{"compound": "rhombohedral SnZnO₃", "space_group": "R3m", "system": "2D slab, 2 layers", "method": "optPBE-vdW", "remark": "doubtful", "electron work function [eV]": 5.64}
{"compound": "monoclinic ReMoS₃Se", "space_group": "Cm", "system": "2D slab, 2 layers", "method": "optPBE-vdW", "remark": "doubtful", "electron work function [eV]": 4.37}
{"compound": "(11-20)-oriented trigonal Ga₂Pt₂Rh surface", "space_group": "P-3m1", "system": "8.2 Å film", "method": "HSE12", "remark": "doubtful", "electron work function [eV]": 4.82}
{"compound": "(100)-oriented tetragonal Rh₂CaGe₂ surface", "space_group": "I4/mmm", "system": "6.2 Å film", "method": "DFT-r2SCAN", "electron work function [eV]": 4.22}